Simulation summary

[PBEsol] Rb2AsOF5 (No. 107): bulk modulus B = 18 GPa
[HSE06] Ca-Pt compound CaPt2 (No. 194), (10-10)-oriented surface, film thickness 4.6 Å: calculated VBM–CBM gap = 0.00 eV
[PBEsol] Zr2TiPt2NiGe3 (Imm2): polycrystalline longitudinal elastic wave velocity vl = 5.164 km/s, shear sound speed (polycrystalline) = 2.726 km/s, ΘD (elastic) = 348.0 K
[r²SCAN] niobium titanium vanadium oxide Nb2TiVO8 (No. 65), (010)-oriented surface, film thickness 10.0 Å: calculated VBM–CBM gap = 0.00 eV
[r²SCAN+SOC] Sc-Ru-Rh compound Sc5Ru4Rh (No. 123), substitutional Zr impurity at the Sc site (ZrSc) (site 2 of 3), on 1 of 20 sublattice sites: substitution energy E_sub = -0.63 eV
[MACE-MPA-0 (machine-learned potential)] lead palladium oxide Pb3PdO4 (No. 139): formation enthalpy = -0.87 eV per atom
[HSE06] gadolinium monosilicide (No. 62), (010)-oriented surface, film thickness 5.8 Å: E_vac − EF = 3.42 eV
[HISS] Y-Au compound Y2Au (No. 62), (001)-oriented surface, film thickness 13.3 Å: calculated VBM–CBM gap = 0.00 eV
[r²SCAN+SOC] niobium germanide Nb10Ge7 (No. 162), neutral missing Ge atom (VGe) (6-fold site), 34-atom host supercell, Ge-rich regime: formation enthalpy = 1.44 eV
[PBEsol] In2PSb (No. 46), (100)-oriented surface, film thickness 10.9 Å: electron affinity = 4.18 eV
[r²SCAN] Cs2InCrI3Cl3 (No. 42): net magnetic moment μ = 0.30 Bohr magnetons per atom
[WC] TiNbAl (P63/mmc), (11-20) surface, 9.2 Å film: density of electronic states g(E) within roughly 0.2 eV on either side of the Fermi level = 1.015 states/eV per atom